Simulation summary

orthorhombic PtSi(011) contact on TiO₂(101) [I4₁/amd] / r²SCAN+rVV10 with HSE06 band edges (remark: this method failed a lab check: a barrier's change between two metals on one substrate) / electron injection barrier 0.11 eV / hole injection barrier 3.48 eV
Ca₅Si₃ deposited on Si(001), with segregated Pt / r²SCAN with HSE06 band edges (remark: this method failed its lab check) / electron injection barrier 0.79 eV / hole injection barrier 0.33 eV
monolayer SnSe2 on TiTe2 / r²SCAN+rVV10 with HSE06 band edges (remark: this method failed a lab check: a barrier's change between two contacts, against spectra) / electron injection barrier 0.241 eV / hole injection barrier 1.194 eV
cubic TiRu(100) contact on cubic ScN(100) / r²SCAN+rVV10 with HSE06 band edges (remark: this method failed a lab check: a barrier's change between two metals on one substrate) / electron injection barrier -0.07 eV / hole injection barrier 1.00 eV
cubic ZrMo₂(111) contact on SnSe(100) [Pnma] / r²SCAN+rVV10 with HSE06 band edges (remark: this method failed a lab check: a barrier's change between two metals on one substrate) / electron injection barrier 0.04 eV / hole injection barrier 0.94 eV
tetragonal Pd₄Se(100) contact on tetragonal AlGaAs₂(100) [zincblende (110)] / r²SCAN+rVV10 with HSE06 band edges (remark: this method failed a lab check: a barrier's change between two metals on one substrate) / electron injection barrier 1.06 eV / hole injection barrier 0.69 eV
ZrZn on ZnO(0001) / r²SCAN with HSE06 band edges (remark: this method failed its lab check) / electron injection barrier -0.77 eV / hole injection barrier 3.27 eV
TiRh3 on AlN(0001) / r²SCAN with HSE06 band edges (remark: this method failed its lab check) / electron injection barrier 3.14 eV / hole injection barrier 2.46 eV
cubic Ir(110) contact on cubic BAs(110) / r²SCAN+rVV10 with HSE06 band edges (remark: this method failed a lab check: a barrier's change between two metals on one substrate) / electron injection barrier 1.25 eV / hole injection barrier 0.50 eV
ZrRu on 3C-SiC(001) / r²SCAN with HSE06 band edges (remark: this method failed its lab check) / electron injection barrier 0.39 eV / hole injection barrier 1.83 eV
tetragonal NbP(101) contact on orthorhombic AgCu₂PS₄(110) / r²SCAN+rVV10 with HSE06 band edges (remark: this method failed a lab check: a barrier's change between two metals on one substrate) / electron injection barrier 1.81 eV / hole injection barrier 0.69 eV
NiSi2 on Ga2AsSb(110) / r²SCAN with HSE06 band edges (remark: this method failed a lab check: a barrier's change between two contacts on one III–V crystal; this method failed a lab check: a barrier's change between two nitrides or other such compounds on Si or Ge) / electron injection barrier 0.08 eV / hole injection barrier 0.34 eV
orthorhombic ScSi(001) contact on hexagonal GaN(101̄0) / r²SCAN+rVV10 with HSE06 band edges (remark: this method failed a lab check: a barrier's change between two metals on one substrate) / electron injection barrier 0.81 eV / hole injection barrier 2.39 eV
Cl as an interstitial at the interface of NiSi(100) on Si(111), 1.3×10¹⁴ per cm² / hybrid DFT (HSE06) (remark: another sort of site lies lower; a lone dopant may differ; an idealized interface; the same calculation in r2SCAN failed its lab check) / Φ_Bn 0.62 eV / barrier height for hole injection from the contact 0.53 eV
orthorhombic ZrSi(001) contact on orthorhombic Ca₂Si(001) / r²SCAN+rVV10 with HSE06 band edges (remark: this method failed a lab check: a barrier's change between two metals on one substrate) / electron injection barrier 0.43 eV / hole injection barrier 0.24 eV
cubic LaSn₃(110) contact on rhombohedral MoS₂(0001) / r²SCAN+rVV10 with HSE06 band edges (remark: this method failed a lab check: a barrier's change between two metals on one substrate) / electron injection barrier 0.37 eV / hole injection barrier 1.04 eV
ErSi deposited on Si(001), with segregated Ag / r²SCAN with HSE06 band edges (remark: this method failed its lab check; 4f levels left out) / electron injection barrier 0.38 eV / hole injection barrier 0.74 eV
Im-3m W(110) on Cmc21 Ge2ON2(110) / r²SCAN+rVV10 with HSE06 band edges (remark: this method failed a lab check: a barrier's change between two metals on one substrate) / electron injection barrier 1.44 eV / hole injection barrier 3.02 eV
Ag(111)/BeO(101̄0) (wurtzite structure) interface / r²SCAN+rVV10 with HSE06 band edges / electron injection barrier 4.98 eV
cubic TbHg(110) contact on cubic AlSb(110) / r²SCAN+rVV10 with HSE06 band edges (remark: this method failed a lab check: a barrier's change between two metals on one substrate; 4f levels left out) / electron injection barrier 0.77 eV / hole injection barrier 0.78 eV
Fe2P-type Pd₂Si(101̄0) contact on M'-type GdTaO₄(111̄) / r²SCAN+rVV10 with HSE06 band edges (remark: this method failed a lab check: a barrier's change between two metals on one substrate; 4f levels left out) / electron injection barrier 1.47 eV / hole injection barrier 4.13 eV
Mg2La on InAlAs2(001) / r²SCAN with HSE06 band edges (remark: this method failed its lab check) / electron injection barrier 0.14 eV / hole injection barrier 1.22 eV
CrB-type TaB(010) contact on tetragonal HgCdTe₂(001) [zincblende (100)] / r²SCAN+rVV10 with HSE06 band edges (remark: this method failed a lab check: a barrier's change between two metals on one substrate) / electron injection barrier -0.44 eV / hole injection barrier 0.87 eV
hexagonal NbB₂(101̄1) contact on tetragonal AgGaS₂(101) / r²SCAN+rVV10 with HSE06 band edges (remark: this method failed a lab check: a barrier's change between two metals on one substrate) / electron injection barrier 0.49 eV / hole injection barrier 1.78 eV
amorphous Zr₀.₆Al₀.₄O₁.₈ in contact with 4H-SiC / r²SCAN with hybrid band edges (remark: a learned potential made the glass; this method failed a lab check: barrier for electrons) / conduction-edge offset (Zr₀.₆Al₀.₄O₁.₈ relative to 4H-SiC) 0.502 eV
cubic FeCo(110) contact on cubic C(110) / r²SCAN+rVV10 with HSE06 band edges (remark: this method failed a lab check: a barrier's change between two metals on one substrate) / electron injection barrier 4.03 eV / hole injection barrier 1.27 eV
O_i at the CoSi₂(111)/Si(111) interface, type B, 1.95×10¹⁴ cm⁻² / DFT (r2SCAN) (remark: an idealized interface; this method failed its lab check) / Φ_Bn 0.49 eV / barrier height for hole injection from the contact 0.29 eV
NiGe on AlN(10-10) / r²SCAN with HSE06 band edges (remark: this method failed its lab check) / electron injection barrier 2.77 eV / hole injection barrier 2.84 eV
cubic NiAl(110) contact on tetragonal CuBSe₂(110) / r²SCAN+rVV10 with HSE06 band edges (remark: this method failed a lab check: a barrier's change between two metals on one substrate) / electron injection barrier 1.37 eV / hole injection barrier 0.97 eV
ScSn2 on AlGaAs2(001) / r²SCAN with HSE06 band edges (remark: this method failed its lab check) / electron injection barrier 0.41 eV / hole injection barrier 1.33 eV
VRh₃ deposited on 4H-SiC(0001̄) / r²SCAN with HSE06 band edges (remark: this method failed its lab check) / electron injection barrier 2.11 eV / hole injection barrier 1.02 eV
Li deposited on H-terminated diamond(001) / r²SCAN with HSE06 band edges (remark: this method failed its lab check) / electron injection barrier 3.88 eV / hole injection barrier 1.42 eV